First-principles data

reaction Mo(PhEt)2* + O* → Mo(cyclo[C(CHCH3)CHCHCHCHCH])(PhEt)* + OH* on Mo(110) precovered with 9.1 O per nm², 1.75 nm² cell, PhEt: ethylbenzene by r2SCAN+rVV10//rev-vdW-DF2 (remark: the same calculation in rev-vdW-DF2 missed its lab check on clean surfaces' barriers; includes a transfer of charge that depends on the cell, and is probably overstated) => activation barrier from the separately adsorbed reactants 2.23 eV
CCHCHCHCC* + O* → CCHCCHCC* + OH* step on the (10-15) surface of Ru by rev-vdW-DF2 (remark: this method missed its lab check; the barrier may be too low, as DFT didn't follow the whole path; the barrier may be far too high, as the path may not begin at the reactant's lowest pose) => activation barrier from the separately adsorbed reactants 2.34 eV